## SnCuNb [Pnma, #62], (010) surface, 7.8-Å-thick slab
optPBE-vdW results
electron work function: 4.36 eV

## SnLi<sub>2</sub>F<sub>6</sub> [P4<sub>2</sub>/mnm, #136], (001) surface, 4.6-Å-thick slab
HSE06 results
theoretical smallest valence-to-conduction band gap at the same k-point: 8.072 eV

## RhIrSrO<sub>6</sub> [P312, #149]
rev-vdW-DF2 results
remark: doubtful: it includes the strain energy of another functional's geometry
alloy formation enthalpy from the P-31m parent compounds SrIr<sub>2</sub>O<sub>6</sub> and SrRh<sub>2</sub>O<sub>6</sub>: -21.78 meV per atom

## Ge2Si7C3 [Cm]
vdW-DF2 results
remark: doubtful: it includes the strain energy of another functional's geometry
E<sub>f</sub>: 0.34 eV/atom